unsupported 6-cation-layer ZrO$_2$ (010) slab cleaved from the monoclinic P21/c phase, with 2 NH3 taken up on each face per 27 Å² cell | r2SCAN+rVV10 (remark: not checked against measurements) | surface stress along the cell's 5.13 Å edge (positive if tensile) -1.01 N/m | surface stress perpendicular to the cell's 5.13 Å edge (positive if tensile) 0.24 N/m | magnitude of the shear surface stress along the cell's 5.13 Å edge 0.10 N/m